Calculations on thermal ALD of Ru on Ru(10-11) using Ru(tmm)(CO)3 and H2 (doses: 10 Pa for 2 s then 100 Pa for 10 s, with 5 s purges, tmm: trimethylenemethane) with a mean-field microkinetic model on RPBE//rev-vdW-DF2 (worse than guessing on published processes) (remark: this model missed its lab check; the model has no sink for the precursor's carbon, so any that stays limits growth; no growth of Ru, with solid C favoured; that may be false, as this functional puts deposition too far uphill) yield a net Ru growth per cycle (100 °C) of 0.00 atoms/nm², a net Ru growth per cycle (200 °C) of 0.00 atoms/nm², a net Ru growth per cycle (300 °C) of 0.00 atoms/nm² and a net Ru growth per cycle (400 °C) of 0.028 atoms/nm².

With a mean-field microkinetic model on RPBE//rev-vdW-DF2 (worse than guessing on published processes), we obtain for thermal ALD of RuSi on Ru/Si-terminated CsCl-type RuSi(110) from Ru(acac)2(CO)2, then Si3H8 (doses: 10 Pa for 2 s then 100 Pa for 10 s, with 5 s purges, acac: acetylacetonate) (remark: this model missed its lab check; the model has no sink for the precursor's carbon, so any that stays limits growth; saturation is unsure, as dense layers rebuild the surface; no growth of RuSi; that may be false, as this functional puts deposition too far uphill) a net Ru growth per cycle (100 °C) of 0.00 atoms/nm², a net Si growth per cycle (100 °C) of 0.00 atoms/nm², a net Ru growth per cycle (200 °C) of 0.00 atoms/nm², a net Si growth per cycle (200 °C) of 0.00 atoms/nm², a net Ru growth per cycle (300 °C) of 0.00 atoms/nm² and a net Si growth per cycle (300 °C) of 0.00 atoms/nm².